DFT results

Ta4GaC3 (space group P63/mmc), (10-10) surface, ending in Ga (out of Ta2GaC2) over 2 Ta (out of Ta4C2), 2 C (out of Ta2GaC2), Ta2Ga (out of Ta2GaC2), Ta2C2 (out of Ta4C2), Ta2C2 (out of Ta2GaC2) and Ta2GaC2 by DFT-r2SCAN -> surface formation energy 2.31 J m-2
MoO6Zr2 (space group P-1, no. 2), (01-1) slab, outermost layer O, subsurface O and Zr2MoO2 by r²SCAN+U -> surface formation energy 0.91 J m-2
Ba2Ga3Pd2 (space group C2/m, no. 12), (100) slab, outermost layer half a layer of Ga, subsurface Pd by DFT-r2SCAN -> surface formation energy 0.75 J m-2
tetragonal BCr, (112) slab, outermost layer B, subsurface Cr by DFT-r2SCAN -> surface formation energy 2.96 J m-2
HfSe3Tl2 (space group P21/m, no. 11), (100) slab, outermost layer Tl, subsurface Se by r²SCAN+rVV10 -> surface formation energy 0.28 J m-2
double perovskite Ca2FeOsO6 (space group P21/c), (010) surface, ending in half a plane of O over half a plane of O, Ca, O, FeOs, O, Ca, 2 O, 2 O and Ca by r²SCAN+U -> surface formation energy 1.34 J m-2
KCu4S3 (space group P4/mmm), (001) surface, ending in half a plane of K over S by DFT-r2SCAN -> surface formation energy 0.37 J m-2
cubic BaF2, (331) slab, outermost layer F, subsurface Ba by DFT-r2SCAN -> surface formation energy 0.45 J m-2; vs experimental value: BaF2 (Fm-3m): surface energy 0.28 J/m² (experimental)
WMnIr6 (space group P4/mmm), (100) surface, ending in half a plane of MnIr over 2 Ir by DFT-r2SCAN -> surface formation energy 2.96 J m-2
beta-BeO, (100) slab, outermost layer BeO, subsurface BeO by DFT-r2SCAN -> surface formation energy 1.03 J m-2
CaNiPt (space group Imma, no. 74), (011) slab, outermost layer half a layer of Pt, subsurface Ca by DFT-r2SCAN -> surface formation energy 1.38 J m-2
Sn2Te3 (space group Pnma), (102) surface, ending in Sn over Te by r²SCAN+rVV10 -> surface formation energy 0.26 J m-2
C8H8DyNO9 (space group P-1, no. 2), (101) slab, outermost layer O, subsurface O and H by r²SCAN+rVV10 -> surface formation energy 0.62 J m-2
Co3Si5Y2 (space group C2/c, no. 15), (010) slab, outermost layer Si, subsurface Si and Y2Co2 by DFT-r2SCAN -> surface formation energy 1.49 J m-2
YMg2Pd (space group Cmcm), (010) surface, ending in Y over 2 Mg by DFT-r2SCAN -> surface formation energy 1.02 J m-2
Sr3AsN (space group Pnma), (121) surface, ending in 4 Sr over Sr by r²SCAN+rVV10 (remark: The ionisation energy lies outside the usual range, so it may be wrong) -> surface formation energy 0.82 J m-2
C20H26O16Zn2 (space group P-1, no. 2), (100) slab, outermost layer Zn, subsurface O by r²SCAN+rVV10 -> surface formation energy 0.35 J m-2
GaO2V (space group R-3m, no. 166), (01-12) slab, outermost layer O, subsurface GaV by DFT-r2SCAN -> surface formation energy 1.08 J m-2
O7Rb2U2 (space group P21/c, no. 14), (001) slab, outermost layer half a layer of O, subsurface O and O by DFT-r2SCAN -> surface formation energy 0.62 J m-2
C14H8N2O6U (space group P-1, no. 2), (01-2) slab, outermost layer O, subsurface H by r²SCAN+rVV10 -> surface formation energy 0.12 J m-2
Sr2GeF8 (space group C2/m), (100) surface, ending in Sr over 3 F by DFT-r2SCAN -> surface formation energy 0.57 J m-2
Nb2(PO4)3 (space group C2/c), (001) surface, ending in NbO2 over O by DFT-r2SCAN -> surface formation energy 1.32 J m-2
In2Ti2O7 (space group C2/m), (111) surface, ending in O over O and In by DFT-r2SCAN -> surface formation energy 1.11 J m-2
dolomite-type B2MnO6Sn, (0001) slab, outermost layer half a layer of Mn, subsurface BO3 by r²SCAN+U -> surface formation energy 1.07 J m-2
Zn2P2S6 (space group C2/m), (010) surface, ending in ZnS2 over P2S2 by r²SCAN+rVV10 -> surface formation energy 0.37 J m-2
alpha-La2O9W2, (010) slab, outermost layer 2 O, subsurface La by DFT-r2SCAN -> surface formation energy 1.03 J m-2
Al3CoMn2 (space group P4/mmm, no. 123), (100) slab, outermost layer half a layer of Mn2Co, subsurface 3 Al by DFT-r2SCAN -> surface formation energy 2.12 J m-2
HfN4Ti3 (space group Cmmm, no. 65), (110) slab, outermost layer half a layer of Ti, subsurface 2 N by DFT-r2SCAN -> surface formation energy 3.12 J m-2
AuNb2Sn (space group I4/mmm, no. 139), (112) slab, outermost layer AuNb2Sn, subsurface AuNb2Sn by DFT-r2SCAN -> surface formation energy 1.58 J m-2
C3N2Ti6 (space group C2/m, no. 12), (131) slab, outermost layer C3N2Ti6, subsurface C3N2Ti6 by DFT-r2SCAN -> surface formation energy 1.91 J m-2
C6H4AgN5 (space group P-1, no. 2), (021) slab, outermost layer 2 H (out of AgCNH2), subsurface C2N (out of C3N2H), half a layer of N, half a layer of C, half a layer of N, CNH (out of C3N2H), AgCN (out of AgCNH2) and H by r²SCAN+rVV10 -> surface formation energy 0.21 J m-2
chalcopyrite As2SiZn, (110) slab, outermost layer As2SiZn, subsurface As2SiZn by DFT-r2SCAN -> surface formation energy 0.77 J m-2